Simulation summary

| Formula | Space group | Case | Theory | Largest shift of a host atom [Å] |
|---|---|---|---|---|
| ordered Al1.5Ga0.5O3 | R3 | neutral H_i, 40 atoms per supercell | DFT (PBE) | 0.340 |
| hexagonal Na3Bi | P63/mmc | neutral Na_i, 24 atoms per supercell | DFT (PBEsol) | 2.985 |
| AlN | F-43m | neutral N_i, 32 atoms per supercell | r2SCAN meta-GGA | 0.509 |
| Na3AlP2 | C2/c | neutral Na_i, 24 atoms per supercell | DFT (PBEsol) | 0.698 |
| MoAlB MAB phase | Cmcm | neutral V_Al, 30 atoms per supercell | r2SCAN meta-GGA | 0.227 |
| Al6P5As | Pmm2 | neutral H interstitial, 24-atom cell | DFT (PBE) | 0.935 |
| ordered In0.5Ga0.5N | I-42d | neutral Kr_i, 32 atoms per supercell | r2SCAN meta-GGA | 1.467 |
| MoTaTe4 | P-6m2 | neutral Te interstitial, 24-atom cell | rev-vdW-DF2 | 1.325 |